Simulation summary

formula	symmetry	theory	average DOS within approximately ±0.4 eV of the Fermi level [states/eV per atom]
CaLaGeSn	C2, monoclinic	HSE03	0.514